{"compound": "cubic Bi2SrNa4", "space_group": "Fd-3m, No. 227", "method": "G0W0 with spin-orbit coupling", "calculated band-gap energy [eV]": 0.79}
{"compound": "Pb6UO12", "space_group": "R3", "method": "r²SCAN", "calculated band-gap energy [eV]": 1.16}
{"compound": "tetragonal ZnSi3P2", "space_group": "I-4m2, No. 119", "method": "r²SCAN", "calculated band-gap energy [eV]": 0.25}
{"compound": "LaSb3Te7Se2", "space_group": "R3m", "method": "HSE", "calculated band-gap energy [eV]": 0.45}
{"compound": "Ba2GaAl3S8", "space_group": "Pm", "method": "HSE", "calculated band-gap energy [eV]": 4.54}
{"compound": "hexagonal Si8C8H3", "space_group": "P63, No. 173", "method": "r²SCAN", "calculated band-gap energy [eV]": 3.12}
{"compound": "trigonal NbAl3Li4O8", "space_group": "P3m1, No. 156", "method": "r²SCAN", "calculated band-gap energy [eV]": 0.94}
{"compound": "monoclinic Ti3PbO7", "space_group": "P21/m, No. 11", "method": "HSE", "calculated band-gap energy [eV]": 3.41}
{"compound": "monoclinic Ag2PbO2 (silver plumbite)", "space_group": "C2/c, No. 15", "method": "HSE", "calculated band-gap energy [eV]": 2.47}
{"compound": "monoclinic ordered Sc0.125Ga0.875N", "space_group": "Cm, No. 8", "method": "an optimally tuned hybrid with spin-orbit coupling", "calculated band-gap energy [eV]": 3.61}
{"compound": "tetragonal Zn2Cu3Pd", "space_group": "P4/mmm, No. 123", "method": "r²SCAN", "calculated band-gap energy [eV]": 0.00}
{"compound": "CdZn3Ni4Pd2Pt2O16", "space_group": "Pmm2", "method": "r2SCAN+U", "calculated band-gap energy [eV]": 0.18}